Computed values

- LaIr2GeAs in P4/nmm: HSE06 hybrid DFT theoretical band gap 0.00 eV
- C<sub>8</sub>H<sub>10</sub>ClNO<sub>3</sub> in P-1: r2SCAN+rVV10 energy above hull 193 meV/atom, cohesive energy 4.74 eV/atom, density 1.56 g/cm³